Calculated properties

## aqueous [Ni(C6H4O2)(OH)(H2O)3]⁻, octahedral, triplet, ligand bound by 2 phenolic O; ligand, in any protonation state: catecholate
B3LYP-D4/C-PCM with 12 explicit outer waters results
mean bond length from Ni to the ligand's phenolic O: 2.062 Å
mean bond length from Ni to hydroxide: 2.048 Å
mean bond length from Ni to water: 2.162 Å
number of hydrogen bonds donated to the outer waters: 6
number of hydrogen bonds accepted from the outer waters: 8